DFT results

* Mn-Pt-Ga compound MnPtGa2 in P4/mmm: PBEsol+DMFT (remark: not the ground state) calculated bandgap 0.00 eV